First-principles data

compound & symmetry & method & remark & alloy formation enthalpy from the Pm$\bar{3}$m parent compounds RhAl and PtAl [meV atom⁻¹] \\
\hline
RhPtAl$_2$ & P4/mmm, #123 & DFT-HSE06 & doubtful: it includes the strain energy of another functional's geometry & -9.363 \\